Formula, System, Functional, Remark, Result
hydroxyl-covered (0001) face of alpha-Al2O3 bearing 15.3 bridged OH groups per square nanometre, "surface Al atom (bonded to 5 O; 1.4 Å below the adsorbate-free surface's top heavy atom) beside intact adsorbed BBr3, adsorbed at a surface density of 0.73 × 10¹⁴ per cm²", r²SCAN+rVV10, a bond of the surface opens, minimum Al–O bond length 1.79 Å; d_max(Al–O) 1.89 Å
α-cristobalite SiO2(101) slab with single (Q3) silanols at a coverage of 4.9 nm⁻², "Al atom (in C2H8AlHfO3; bonded to 2 O and 2 C) of the adsorbed product of the step Hf-O-H* + AlMe3 → Hf-O-AlMe2* + CH4 (earlier: HfCl4 binds at O-H and loses Cl as HCl, then H2O replaces the grafted group's Cl with OH, releasing HCl (three times)), adsorbed at a surface density of 0.61 × 10¹⁴ per cm²", r²SCAN+rVV10, the product may have lower forms, "minimum Al–O bond length 1.80 Å; d_max(Al–O) 1.91 Å; minimum Al–C bond length 1.95 Å; d_max(Al–C) 1.97 Å; height along the surface normal, measured from the adsorbate-free slab's topmost heavy atom 2.7 Å"